Computed values

At the r2SCAN+U level, SrLaFe2O6 (R32) shows a mean Bader basin volume (Sr) of 15.1 Å³, a mean Bader basin volume (La) of 17.5 Å³, a mean Bader basin volume (Fe) of 6.9 Å³ and a mean Bader basin volume (O) of 11.9 Å³.

According to r2SCAN, lithium niobate (Pnma) has a mean Bader basin volume (Li) of 3.3 Å³, a mean Bader basin volume (Nb) of 8.8 Å³ and a mean Bader basin volume (O) of 13.5 Å³.

According to r2SCAN, BiRuO4 (Pc) has a mean Bader basin volume (Bi) of 16.8 Å³, a mean Bader basin volume (Ru) of 10.2 Å³ and a mean Bader basin volume (O) of 12.2 Å³.

According to r2SCAN, MnPd3 (I4/mmm) has a mean Bader basin volume (Mn) of 10.9 Å³ and a mean Bader basin volume (Pd) of 16.2 Å³.

According to r2SCAN+U, TiMnCaSrO6 (Pma2) has a mean Bader basin volume (Sr) of 14.8 Å³, a mean Bader basin volume (Ca) of 11.5 Å³, a mean Bader basin volume (Mn) of 6.6 Å³, a mean Bader basin volume (Ti) of 6.5 Å³ and a mean Bader basin volume (O) of 12.0 Å³.

According to r2SCAN, scandium cobalt iridium boride (Sc2CoIr5B2) (P4/mbm) has a mean Bader basin volume (Sc) of 9.3 Å³, a mean Bader basin volume (Co) of 10.2 Å³, a mean Bader basin volume (Ir) of 18.1 Å³ and a mean Bader basin volume (B) of 6.4 Å³.

At the r2SCAN level, terbium platinum germanide (TbPtGe2) (Immm) shows a mean Bader basin volume (Tb) of 17.1 Å³, a mean Bader basin volume (Pt) of 22.9 Å³ and a mean Bader basin volume (Ge) of 18.6 Å³.

According to r2SCAN+rVV10, palladium tin iodide (PdSnI4) (C2/c) has a mean Bader basin volume (Pd) of 21.9 Å³, a mean Bader basin volume (Sn) of 25.4 Å³ and a mean Bader basin volume (I) of 42.0 Å³.

According to r2SCAN+U, CaFeVP4O14 (P1) has a mean Bader basin volume (Ca) of 12.8 Å³, a mean Bader basin volume (Fe) of 7.5 Å³, a mean Bader basin volume (V) of 8.0 Å³, a mean Bader basin volume (P) of 2.8 Å³ and a mean Bader basin volume (O) of 16.1 Å³.

At the r2SCAN level, intermetallic Mn2RuIr (P4/mmm) shows a mean Bader basin volume (Mn) of 10.0 Å³, a mean Bader basin volume (Ru) of 15.5 Å³ and a mean Bader basin volume (Ir) of 18.2 Å³.

At the r2SCAN level, Li4GeIrO6 (C2) shows a mean Bader basin volume (Li) of 2.9 Å³, a mean Bader basin volume (Ge) of 6.1 Å³, a mean Bader basin volume (Ir) of 12.2 Å³ and a mean Bader basin volume (O) of 12.7 Å³.

According to r2SCAN, SrBiO5As (P-1) has a mean Bader basin volume (Sr) of 16.7 Å³, a mean Bader basin volume (Bi) of 21.1 Å³, a mean Bader basin volume (As) of 7.9 Å³ and a mean Bader basin volume (O) of 16.1 Å³.

At the r2SCAN+rVV10 level, CaSn2Bi2 (R-3m) shows a mean Bader basin volume (Ca) of 16.1 Å³, a mean Bader basin volume (Sn) of 28.6 Å³ and a mean Bader basin volume (Bi) of 43.2 Å³.

At the r2SCAN level, TiP-type HfP (P63/mmc) shows a mean Bader basin volume (Hf) of 13.2 Å³ and a mean Bader basin volume (P) of 22.7 Å³.

According to r2SCAN+rVV10, Bi3Se2S2 (C2/m) has a mean Bader basin volume (Bi) of 24.8 Å³, a mean Bader basin volume (Se) of 33.4 Å³ and a mean Bader basin volume (S) of 31.4 Å³.

At the r2SCAN level, CaLaAg2 (P4/mmm) shows a mean Bader basin volume (Ca) of 15.4 Å³, a mean Bader basin volume (La) of 24.6 Å³ and a mean Bader basin volume (Ag) of 32.8 Å³.

According to r2SCAN, monoclinic ErLiO2 has a mean Bader basin volume (Li) of 3.4 Å³, a mean Bader basin volume (Er) of 12.8 Å³ and a mean Bader basin volume (O) of 16.8 Å³.

According to r2SCAN, Mn17S18 (R-3m) has a mean Bader basin volume (Mn) of 10.8 Å³ and a mean Bader basin volume (S) of 23.1 Å³.

At the r2SCAN level, intermetallic MgHfIr2 (Fm-3m) shows a mean Bader basin volume (Mg) of 4.9 Å³, a mean Bader basin volume (Hf) of 11.8 Å³ and a mean Bader basin volume (Ir) of 23.6 Å³.

At the r2SCAN level, TiAg3Au12 (P4/mmm) shows a mean Bader basin volume (Ti) of 10.2 Å³, a mean Bader basin volume (Ag) of 15.3 Å³ and a mean Bader basin volume (Au) of 18.5 Å³.

According to r2SCAN, Y3Mg3PtCuAu (P-6) has a mean Bader basin volume (Y) of 17.0 Å³, a mean Bader basin volume (Mg) of 8.4 Å³, a mean Bader basin volume (Pt) of 39.8 Å³, a mean Bader basin volume (Cu) of 39.9 Å³ and a mean Bader basin volume (Au) of 39.7 Å³.

At the r2SCAN+rVV10 level, C17H10F6N2NiOS2 (P-1) shows a mean Bader basin volume (F) of 14.6 Å³.

According to r2SCAN, U2PN2 (P-3m1) has a mean Bader basin volume (U) of 17.4 Å³, a mean Bader basin volume (P) of 22.7 Å³ and a mean Bader basin volume (N) of 12.5 Å³.

According to r2SCAN, HfTaV2Ge2 (P4mm) has a mean Bader basin volume (Hf) of 14.2 Å³, a mean Bader basin volume (Ta) of 17.3 Å³, a mean Bader basin volume (V) of 11.8 Å³ and a mean Bader basin volume (Ge) of 19.8 Å³.